Simulation summary

Formula	Space group	Method	Shear modulus [GPa]	Modulus of elasticity in tension [GPa]	Poisson's ratio	Density ρ [g/cm³]	Bulk modulus [GPa]	Universal anisotropy index (5G_V/GR + KV/KR − 6)
Ca2Co2As2N	C2/m	r2SCAN	41.2	104	0.26	5.09	70.5	0.94
SrCuNiF6	C2	r2SCAN+U	24.4	65.8	0.35	4.27	71.4	1.7
rhombohedral AlCu₄Sc₂La	R3̄m, No. 166	r2SCAN	26.0	69.5	0.34	5.70	71.0	0.44
monoclinic FeTbGe₂	P2₁/m, No. 11	r2SCAN	42.9	112	0.30	8.18	94.3	0.31
Ba2ReO5	Pnma	r2SCAN	43.4	111	0.28	7.38	86.1	0.13
ScTaIr2	P4/mmm	r2SCAN	84.2	223	0.32	15.6	207	0.06
cubic Al₅La₃S₁₂	Ia3̄d, No. 230	r2SCAN	38.1	98.6	0.29	3.55	79.8	0.06
orthorhombic SnMn₅	Cmmm, No. 65	r2SCAN	46.7	117	0.25	6.75	77.1	1.6